crystal; symmetry; functional; result
Ta3ScCa3N8; No. 166; r2SCAN; "average Bader charge of Ca 1.46 e; average Bader charge of Sc 1.86 e; average Bader charge of Ta 2.57 e; average Bader charge of N -1.74 e"
TlY2AgS4; Cmcm; r2SCAN; "average Bader charge of Tl 0.65 e; average Bader charge of Ag 0.29 e; average Bader charge of Y 2.04 e; average Bader charge of S -1.25 e"
Cr2CaBa2F14; No. 13; r2SCAN+U; "average Bader charge of Ba 1.76 e; average Bader charge of Ca 1.70 e; average Bader charge of Cr 2.32 e; average Bader charge of F -0.70 e"
Ga2PtSr; No. 63; r2SCAN; "average Bader charge of Sr 1.38 e; average Bader charge of Pt -1.54 e; average Bader charge of Ga 0.08 e"
In2Au3Ag2; No. 12; r2SCAN; "average Bader charge of Ag -0.02 e; average Bader charge of Au -0.43 e; average Bader charge of In 0.67 e"
CuSrGe2; No. 63; r2SCAN; "average Bader charge of Sr 1.38 e; average Bader charge of Cu -0.27 e; average Bader charge of Ge -0.55 e"
SnInPd2; No. 74; r2SCAN; "average Bader charge of Pd -0.54 e; average Bader charge of In 0.58 e; average Bader charge of Sn 0.51 e"
Np2CoKS4; No. 63; r2SCAN; "average Bader charge of K 0.83 e; average Bader charge of Co 0.58 e; average Bader charge of Np 1.83 e; average Bader charge of S -1.27 e"